Computed values

| Crystal | Case | Theory | Remark | Forward barrier height [eV] | Ea,rev [eV] |
|---|---|---|---|---|---|
| a regular Si-O bond near the interface of HfO2/SiO2 on Si0.75Ge0.25(001) strained to Si | 1.7 Å into the amorphous SiO2 from interface 1, the upper (001) face of Si0.75Ge0.25 against SiO2, total charge 0, reaction: among the atoms of Si-O + H2O, a step that breaks Hf-O and O-H and forms O-H and Si-O | RPBE | one path at one site in one model; a more direct path may be much lower; an end point may not be fully relaxed; not checked against measurements | 2.79 | 0.46 |